Formula; Symmetry; System; Theory; Remark; ⁶⁹Ga nuclear quadrupole coupling eQV_zz/h [MHz]; Voronoi atomic spin population ρ [electrons]
wurtzite GaN; P63mc; Fe on Ga's site next to P on N's site, charge +1, spin 2, about C3v symmetry, nucleus: Ga with 4 N at 1.96 Å, 5.58 Å from the atom with the most spin; r²SCAN on HSE06 geometries; may be spin-contaminated; 0.17; 0.000